First-principles data

In4TlI2Br3 (space group Imm2) was studied in DFT (LDA), where its volume per atom equals 34.9 Å³/atom.